Task: estimate the r²SCAN result for an O atom (bonded to 2 In and 2 Ga; 2.74 Å from the defect) at an O vacancy with one H 3.2 Å away (charge -1; as H on metal; the missing O was bonded to 3 In and 1 Ga; the metals nearest to the vacant site are Zn at 1.4 Å, In at 1.8 Å, In at 2.3 Å, Ga at 3.0 Å and Ga at 3.5 Å) in amorphous InGaZnO4 with a low mass density of 5.53 g cm⁻³ (remark: such values missed their lab check; a learned potential made the glass; metals trap two of the electrons, and in HSE06 such forms are almost never as stable as charge +1; includes a lasting rearrangement of the glass; the sign means little, as η is near 1).
Answer: C_Q(¹⁷O) -3.20 MHz and electric field gradient asymmetry parameter 0.97

Task: estimate the LAK on r2SCAN geometries result for an O atom (bonded to 4 Zn; 2.72 Å from the defect) at interstitial H (charge -1; as H on metal; nearest metals Zn at 1.6 Å, Zn at 1.8 Å, Zn at 3.0 Å, Zn at 3.0 Å and Zn at 3.2 Å) in amorphous GaZnO_x (Ga/Zn = 1/5) (remark: such values missed their lab check; a learned potential made the glass; usually not the lowest form at this charge).
Answer: C_Q(¹⁷O) 1.54 MHz

Task: estimate the r²SCAN result for an O atom (bonded to 1 In and 3 Zn; 3.17 Å from the defect) at interstitial H (charge -1; as H on metal; nearest metals Zn at 1.7 Å, Zn at 1.8 Å, Zn at 2.9 Å, Zn at 2.9 Å and In at 3.1 Å) in amorphous multicomponent oxide with In, Ga and Zn cations in a mole ratio of 5:1:6 (remark: such values missed their lab check; a learned potential made the glass; usually not the lowest form at this charge).
Answer: C_Q(¹⁷O) 2.46 MHz and electric field gradient asymmetry parameter 0.71

Task: estimate the r²SCAN result for an O atom (bonded to 1 In, 1 Ga and 1 Zn at 1.82 to 2.13 Å) in amorphous multicomponent oxide with In, Ga and Zn cations in a mole ratio of 3:1:1 (no defects, quench #8) (remark: such values missed their lab check; a learned potential made the glass).
Answer: C_Q(¹⁷O) 4.40 MHz and electric field gradient asymmetry parameter 0.76

Q: What does LAK on r2SCAN geometries give for an O atom (bonded to 1 In and 3 Zn; 3.50 Å from the defect) at an O vacancy (charge 0; the missing O was bonded to 4 Zn; nearest metals Zn at 1.6 Å, Zn at 1.7 Å, Zn at 1.8 Å, Zn at 2.4 Å and Zn at 3.4 Å) in amorphous InZnO_x (In/Zn = 1/2) (remark: such values missed their lab check; a learned potential made the glass)?
A: The C_Q(¹⁷O) is 2.96 MHz.

Q: What does r²SCAN give for an O atom (of a hydroxyl; neighbours Ga at 1.88 Å (which has 5 O), Ga at 1.95 Å (4 O); H at 0.993 Å; 0.99 Å from the defect) at an O vacancy with two H 4.0 and 5.8 Å away (charge +2; as one H on metal and a hydroxyl; the missing O was bonded to 3 Ga; the metals nearest to the vacant site are Ga at 2.1 Å, Ga at 2.2 Å, Ga at 2.6 Å, Ga at 2.8 Å and Ga at 3.0 Å) in amorphous InGaO_x (In/Ga = 1/5) (remark: such values missed their lab check; a learned potential made the glass; includes a lasting rearrangement of the glass; the sign means little, as η is near 1)?
A: The C_Q(¹⁷O) is 4.88 MHz and the electric field gradient asymmetry parameter is 0.92.

Task: estimate the HSE06 on r2SCAN geometries result for an O atom (neighbours In at 2.04 Å (which has 5 O), In at 2.09 Å (6 O), In at 2.13 Å (5 O); 2.42 Å from the defect) at interstitial H (charge -1; as H on metal; nearest metals In at 1.8 Å, In at 2.0 Å, In at 3.0 Å, In at 3.4 Å and Ga at 3.5 Å) in amorphous InGaO_x (In/Ga = 2/1) (remark: such values missed their lab check; a learned potential made the glass; usually not the lowest form at this charge; includes a lasting rearrangement of the glass).
Answer: C_Q(¹⁷O) 7.05 MHz and electric field gradient asymmetry parameter 0.17

Task: estimate the LAK on r2SCAN geometries result for an O atom (bonded to 2 Ga and 1 Zn; 2.99 Å from the defect) at an O vacancy holding one H (charge +1; as H on metal; the missing O was bonded to 2 Ga and 1 Zn; nearest metals Ga at 1.6 Å, Zn at 1.9 Å, Ga at 2.1 Å, Zn at 3.4 Å and Zn at 3.7 Å) in amorphous GaZnO_x (Ga/Zn = 2/1) (remark: such values missed their lab check; a learned potential made the glass).
Answer: C_Q(¹⁷O) 5.05 MHz